Simulation summary

Task: estimate the DFT (r2SCAN) result for MgLa2Co2 (C2/m).
Answer: minimum atomic pair distance r_min 2.207 Å

Task: estimate the hybrid DFT (HSE06) result for monoclinic Rb2MgZn2Se4 (C2/m).
Answer: minimum atomic pair distance r_min 2.412 Å

Task: estimate the DFT-PBEsol result for M'-gadolinium orthotantalate.
Answer: minimum atomic pair distance r_min 1.871 Å

Task: estimate the DFT (r2SCAN) result for Ba3Ga2 (C2/c).
Answer: minimum atomic pair distance r_min 2.532 Å

Q: What does DFT (r2SCAN) give for NiCu4Al2 (Cm)?
A: The minimum atomic pair distance r_min is 2.473 Å.

Task: estimate the hybrid DFT (HSE06) result for monoclinic K2ThAu2Te4 (C2/m).
Answer: minimum atomic pair distance r_min 2.697 Å

Task: estimate the hybrid DFT (HSE06) result for K2MoO2S2 (C2/c).
Answer: minimum atomic pair distance r_min 1.733 Å

Q: What does DFT (r2SCAN) give for monoclinic YInSe3 (P21/m)?
A: The minimum atomic pair distance r_min is 2.532 Å.

Q: What does hybrid DFT (HSE06) give for monoclinic YInGaN3 (P21)?
A: The minimum atomic pair distance r_min is 1.945 Å.

Task: estimate the DFT-PBEsol result for monoclinic IrBi2 (C2/m).
Answer: minimum atomic pair distance r_min 2.759 Å

Q: What does hybrid DFT (HSE06) give for monoclinic ZnBi2F8 (C2/m)?
A: The minimum atomic pair distance r_min is 2.004 Å.

Task: estimate the DFT (r2SCAN) result for monoclinic BaRu2O8 (C2/m).
Answer: minimum atomic pair distance r_min 1.719 Å

Task: estimate the DFT (r2SCAN) result for the (10-10) facet of body-centered cubic vanadium metal (11.1 Å film) (remark: doubtful).
Answer: minimum atomic pair distance r_min 2.309 Å

Q: What does DFT (r2SCAN) give for Na2Li2IrO4 (C2/m)?
A: The minimum atomic pair distance r_min is 1.904 Å.

Q: What does hybrid DFT (HSE06) give for monoclinic Mg2BN2Br (C2/c)?
A: The minimum atomic pair distance r_min is 1.334 Å.

Q: What does DFT-PBEsol give for monoclinic V3S4 (trivanadium tetrasulfide) (C2/m) (remark: not the ground state)?
A: The minimum atomic pair distance r_min is 2.283 Å.